Computed values

We ran DFT (PBEsol) on In2Al3Sb5 in R-3m and found that its enthalpy of formation is 0.01 eV atom⁻¹.
We ran HSE06 hybrid DFT on Ti6InSn in P-6m2 and found that its enthalpy of formation is -0.24 eV atom⁻¹.
When CsRbCaBrI3 in Imm2 is calculated with DFT-LDA, the enthalpy of formation is -1.97 eV atom⁻¹.
We ran r2SCAN meta-GGA on BaSnF6 in R-3m and found that its enthalpy of formation is -3.37 eV atom⁻¹.